DFT results

According to LAK, TlCs$_{2}$Cl$_{5}$ in I4mm, tetragonal (under uniaxial strain of +1.5% in the [110] direction, other dimensions fixed) has a hole conductivity effective mass (directional harmonic mean) of 2.119 m0, a strain energy of 0.314 meV/atom and a stress along the uniaxial loading direction (positive for tension) of 0.295 GPa.
According to HSE06, ZnCdGeSe$_{4}$ in I$\bar{4}$, tetragonal (-1.5% isotropic strain within the (001) plane) (remark: doubtful) has a hole conductivity effective mass (directional harmonic mean) of 0.370 m0.
According to PBEsol, zinc blende beryllium telluride (under uniaxial strain of +2.4% in the [110] direction, other dimensions fixed) has a hole conductivity effective mass (directional harmonic mean) of 0.282 m0, a strain energy of 4.254 meV/atom and a stress along the uniaxial loading direction (positive for tension) of 2.727 GPa.
At the N12 level, TlKO in C2/m, monoclinic (-0.8% [100] uniaxial strain) shows a hole conductivity effective mass (directional harmonic mean) of 1.733 m0.